Within PET-MAD-S 1.6+D3(BJ) (machine-learned potential), Y6ScAlN8 [C2/m] (-1% biaxial strain in the (001) plane) is found to have a volume of 13 Å³ per atom.

LiCuO4 [Amm2] was studied in PBEsol, where its volume equals 9 Å³ per atom.